Task: estimate the ωB97M-V/SMD//B3LYP-D4 result for aqueous HF etching of the Si–O bond of Si(OH)₃-OC(O)CH₃ (cluster model of deposited SiO₂) (3 extra explicit H2O, [etchant] = 1 M, associative pathway) (remark: this method missed its lab check).
Answer: ΔG of the reactant complex vs. separated reactants (25 °C) 17.9 kJ mol⁻¹, free energy of TS1 with respect to the isolated reactants at 25 °C (Si–F formation with 2 H transfers) 39.1 kJ mol⁻¹, ΔG(INT1, adduct) at 25 °C relative to separated reactants 8.3 kJ mol⁻¹, Gibbs free energy of the second transition state (H transfer) relative to the separated reactants at 25 °C 11.7 kJ mol⁻¹, relative Gibbs energy of the adduct INT2 (25 °C, separated reactants as zero) 11.1 kJ mol⁻¹ and Gibbs free energy change from the separated reactants to the product complex at 25 °C -23.5 kJ mol⁻¹

Task: estimate the PBE0-D3(BJ)/SMD//B3LYP-D4 result for the Sn(OH)₃-NHSn(OH)₃ + OH⁻ reaction in water (Sn–N cleavage, cluster model of an oxidized Sn nitride surface) (3 extra explicit H2O, [etchant] = 1 M, hydrolysis pathway) (remark: this method missed its lab check; includes the metal's uptake of water; the metal may hold too few waters; forms with a further bridge, which can be much lower, were left out).
Answer: ΔG of the reactant complex vs. separated reactants (25 °C) -134.2 kJ mol⁻¹, Gibbs free energy of activation for Sn–N bond cleavage at 25 °C relative to the separated reactants -73.0 kJ mol⁻¹ and Gibbs free energy change from the separated reactants to the product complex at 25 °C -137.6 kJ mol⁻¹

Q: What does ωB97M-V/SMD//B3LYP-D4 give for the aqueous cleavage of the In-N bond of In(OH)2(H2O)-NHIn(OH)2(H2O) (a cluster model of InN) by HF with H3O⁺ (3 further explicit waters, etchant at 1 mol/L, its parts already together, a path on which the metal first binds the new group) (remark: this method missed its lab check; includes the metal's uptake of water; the metal may hold too few waters; forms with a further bridge, which can be much lower, were left out)?
A: The ΔG of the reactant complex vs. separated reactants (25 °C) is -128.6 kJ mol⁻¹ and the Gibbs free energy change from the separated reactants to the product complex at 25 °C is -155.2 kJ mol⁻¹.

Q: What does ωB97M-V/C-PCM//B3LYP-D4 give for the aqueous cleavage of the Si-P bond of SiH2(OH)-PH2 (a cluster model of phosphorus-doped silicon) by water (helped by H3PO4) (3 extra explicit H2O, [etchant] = 1 M, associative pathway) (remark: this method missed its lab check)?
A: The ΔG of the reactant complex vs. separated reactants (25 °C) is 18.7 kJ mol⁻¹, the ΔG(TS1) relative to reactants at infinite separation, 2 H transfers, 25 °C is 83.3 kJ mol⁻¹, the Gibbs free energy change from the isolated reactants to the first intermediate, in which the bond remains intact, at 25 °C is 59.3 kJ mol⁻¹, the G(TS2) − ΣG(isolated reactants) for the Si–O bond-forming step at 25 °C is 82.0 kJ mol⁻¹, the relative Gibbs energy of the adduct INT2 (25 °C, separated reactants as zero) is 44.2 kJ mol⁻¹ and the Gibbs free energy change from the separated reactants to the product complex at 25 °C is -57.9 kJ mol⁻¹.

Task: estimate the ωB97M-V/C-PCM//B3LYP-D4 result for the reaction of the OH⁻ anion with Sn(OH)F₂–OSn(OH)₃ (model compound for SnO₂) that cleaves the Sn–O linkage in water (3 extra explicit H2O, [etchant] = 1 M, hydrolysis pathway) (remark: this method missed its lab check; includes the metal's uptake of water; the metal may hold too few waters; forms with a further bridge, which can be much lower, were left out).
Answer: ΔG of the reactant complex vs. separated reactants (25 °C) -241.5 kJ mol⁻¹, Gibbs free energy of activation for Sn–O bond cleavage at 25 °C relative to the separated reactants -186.2 kJ mol⁻¹ and Gibbs free energy change from the separated reactants to the product complex at 25 °C -197.9 kJ mol⁻¹

Q: What does LC-ωPBE-D3(BJ)/SMD//B3LYP-D4 give for the aqueous cleavage of the Al-P bond of Al(OH)2(H2O)-PH2 (a cluster model of AlP) by HBr (3 further explicit waters, etchant at 1 mol/L, its parts already together, a path on which the metal first binds the new group) (remark: this method missed its lab check; includes the metal's uptake of water; the metal may hold too few waters)?
A: The ΔG of the reactant complex vs. separated reactants (25 °C) is -20.1 kJ mol⁻¹, the ΔG(TS1) vs. separated reactants (H transfer, 25 °C) is 10.4 kJ mol⁻¹, the ΔG_rel of the first intermediate vs. separated reactants, bond still intact, metal without any new group except water, 25 °C is -79.9 kJ mol⁻¹, the G(TS2) − ΣG(isolated reactants) for the Al–Br bond-forming step at 25 °C is -42.7 kJ mol⁻¹, the Gibbs free energy of the second intermediate (bond intact, new non-water ligand on the metal) relative to the separated reactants at 25 °C is -62.5 kJ mol⁻¹ and the Gibbs free energy change from the separated reactants to the product complex at 25 °C is -86.0 kJ mol⁻¹.

Task: estimate the PBE0-D3(BJ)/SMD//B3LYP-D4 result for H₃O⁺-assisted hydrolysis of Si(OH)₃–OSiH₃ (a cluster mimicking SiO₂) at the Si–O bond in water (6 extra explicit H2O, [etchant] = 1 M, associative pathway) (remark: this method missed its lab check; probably too high, as the hydronium must stay beside the bond).
Answer: ΔG of the reactant complex vs. separated reactants (25 °C) 13.8 kJ mol⁻¹, ΔG‡(TS1) vs. separated reactants (Si–O formation, 25 °C) 63.4 kJ mol⁻¹, Gibbs free energy of the intermediate (adduct) relative to the separated reactants at 25 °C 58.6 kJ mol⁻¹, ΔG(separated reactants → TS2) for Si–O bond cleavage with 2 transfers of H at 25 °C 73.0 kJ mol⁻¹ and Gibbs free energy change from the separated reactants to the product complex at 25 °C 30.1 kJ mol⁻¹

Task: estimate the ωB97M-V/SMD//B3LYP-D4 result for the aqueous cleavage of the Ge-Si bond of GeH(SiH3)2-SiH3 (a cluster model of SiGe) by water (helped by H3PO4) (3 further explicit waters, etchant at 1 mol/L, direct path with no adduct) (remark: this method missed its lab check).
Answer: ΔG of the reactant complex vs. separated reactants (25 °C) 33.1 kJ mol⁻¹ and Gibbs free energy change from the separated reactants to the product complex at 25 °C 38.4 kJ mol⁻¹

Q: What does ωB97M-V/SMD//B3LYP-D4 give for Al-N bond breaking by HF(aq) in AlN modeled as an Al(OH)F(H₂O)-NHAl(OH)₂(H₂O) cluster (pathway with the entering group first bound to the metal, at 1 M etchant with 3 more explicit waters) (remark: this method missed its lab check; includes the metal's uptake of water; the metal may hold too few waters; forms with a further bridge, which can be much lower, were left out)?
A: The ΔG of the reactant complex vs. separated reactants (25 °C) is -32.0 kJ mol⁻¹, the ΔG‡(TS1) vs. separated reactants (Al–F formation, 25 °C) is 4.6 kJ mol⁻¹, the ΔG(separated reactants → intermediate) at 25 °C, with the bond still intact and a new ligand other than water on the metal is -57.7 kJ mol⁻¹, the ΔG(isolated reactants → transition state 2) for cleavage of the Al–N bond at 25 °C is -0.2 kJ mol⁻¹ and the Gibbs free energy change from the separated reactants to the product complex at 25 °C is -92.6 kJ mol⁻¹.

Q: What does ωB97M-V/C-PCM//B3LYP-D4 give for the bond-cleaving attack of water, assisted by H₃PO₄, on the Si–O bond of the SiON cluster model Si(OH)₃-OSi(NH₂)₃ in the aqueous phase (3 extra explicit H2O, [etchant] = 1 M, associative pathway) (remark: this method missed its lab check)?
A: The ΔG of the reactant complex vs. separated reactants (25 °C) is -21.3 kJ mol⁻¹, the free energy of TS1 with respect to the isolated reactants at 25 °C (Si–O formation with 2 H transfers) is 52.5 kJ mol⁻¹, the ΔG(INT1, adduct) at 25 °C relative to separated reactants is 32.8 kJ mol⁻¹, the relative Gibbs energy of the adduct INT2 (25 °C, separated reactants as zero) is 74.6 kJ mol⁻¹ and the Gibbs free energy change from the separated reactants to the product complex at 25 °C is 1.0 kJ mol⁻¹.

Task: estimate the LC-ωPBE-D3(BJ)/SMD//B3LYP-D4 result for the Si-O bond-breaking step in the wet etch of Si(CH₃)₂(OH)-OSiH₃ (cluster model of an organosilicate low-k dielectric) by aqueous HF₂⁻ with NH₄⁺ (associative route in 1 M pre-associated etchant with 3 extra explicit solvent waters) (remark: this method missed its lab check).
Answer: ΔG of the reactant complex vs. separated reactants (25 °C) 23.2 kJ mol⁻¹, ΔG‡(TS1) vs. separated reactants (Si–F formation, 25 °C) 75.4 kJ mol⁻¹, Gibbs free energy of the intermediate (adduct) relative to the separated reactants at 25 °C 67.2 kJ mol⁻¹ and Gibbs free energy change from the separated reactants to the product complex at 25 °C 27.8 kJ mol⁻¹

Q: What does LC-ωPBE-D3(BJ)/SMD//B3LYP-D4 give for the aqueous cleavage of the W-O bond of WO2(OH)-OWO2OH (a cluster model of WO3) by HCl (3 further explicit waters, etchant at 1 mol/L, its parts already together, a path on which the metal first binds the new group) (remark: this method missed its lab check; includes the metal's uptake of water; the metal may hold too few waters; forms with a further bridge, which can be much lower, were left out)?
A: The ΔG of the reactant complex vs. separated reactants (25 °C) is -33.3 kJ mol⁻¹, the ΔG(separated reactants → intermediate) at 25 °C, with the bond still intact and a new ligand other than water on the metal is -53.1 kJ mol⁻¹, the ΔG(isolated reactants → transition state 2) for cleavage of the W–O bond at 25 °C is -7.4 kJ mol⁻¹ and the Gibbs free energy change from the separated reactants to the product complex at 25 °C is -21.7 kJ mol⁻¹.